* bare NiAl(110), surface Al atom (bonded to 6 Ni and 4 Al, and to O of the adsorbate; 0.1 Å above the adsorbate-free surface's top heavy atom; one of 2 alike) beside intact adsorbed SO2, coverage 1.08 per nm²: PBEsol ΔSCF on r2SCAN+rVV10 geometries (remark: its lab check passed, but had no case like this) Al 2p3/2 binding energy shift relative to the substrate peak 0.36 eV
* P21/c Hf0.5Zr0.5O2 co-doped with 6.25% Nb on the cation sublattice and 3.12% N on the anion sublattice, no applied stress, one SQS realization with cell contents Hf15Zr15Nb2O62N2: DFT (r2SCAN) (remark: not checked against measurements) calculated band gap (counting any defect levels) 3.51 eV
* Zr in place of one Al atom in the top plane of the Al-terminated θ-CuAl2(001) surface: rev-vdW-DF2 (remark: this method missed its lab check on pure metals) substitution energy of Zr for Al relative to bulk Zr and bulk Al -0.12 eV, energy of segregation from the corresponding site 4.7 Å deep to this site (negative if favorable) 0.40 eV
* Ru at the Σ11 (113)[1-10] STGB of Cu (fcc), substitutional at Cu site, 4.72 solute atoms/nm²: r2SCAN + Landauer transport (remark: this method missed its lab check on pure metals' clean boundaries; the solute hardly binds there; the solute's site lies off the boundary plane; may not be converged) solute-induced increase in specific grain boundary resistance 0.543 fΩ m², resistance–area product (RA) 0.608 fΩ m², mean electron reflectance 40.8 %, G/A (Landauer) 0.6713 ×10¹⁵ S/m²